Simulation summary

| compound | symmetry | method | remark | formation energy from the elements [eV per atom] |
|---|---|---|---|---|
| BaCuF₄ | No. 127 | PBEsol | - | -2.69 |
| ZrAu₂Ga | No. 225 | MS-PBEl | - | -0.55 |
| Ca₂NBr | No. 166 | PBEsol | - | -1.56 |
| TaMoGe₂Si₂ | No. 38 | r2SCAN+SOC | - | -0.23 |
| LaPtGe2As | I4mm | HSE06 | - | -0.81 |
| In2Al5As4P3 | R3m | r2SCAN+SOC | doubtful: it includes the strain energy of another functional's geometry | -0.56 |
| Hg₇S₅Te₂ | No. 160 | LDA | doubtful: it includes the strain energy of another functional's geometry | -0.19 |
| Ga6As5N | P31m | PBEsol | - | -0.28 |